First-principles data

rev-vdW-DF2 predicts that the TaN(101̄1) surface reaction CNH* → CN* + H* (ε phase, N-terminated slab) (remark: a much lower path may exist) has a nitrogen-hydrogen distance in the activated complex (bond being broken) of 1.33 Å, a TS imaginary mode frequency with a frozen slab (absolute value) of 796 cm-1, a transition-state net Bader charge of the adsorbate of -0.97 e and a zero-point energy contribution to the forward activation barrier of -0.16 eV.
rev-vdW-DF2 predicts that the reaction Mo(N(CH3)2)3(NH)* → Mo(N(CH3)2)3N* + H* on Mo/N-terminated β-Mo2N(001) has a nitrogen-hydrogen distance in the activated complex (bond being broken) of 1.40 Å, a TS imaginary mode frequency with a frozen slab (absolute value) of 1243 cm-1, a transition-state net Bader charge of the adsorbate of -0.94 e and a zero-point energy contribution to the forward activation barrier of -0.16 eV.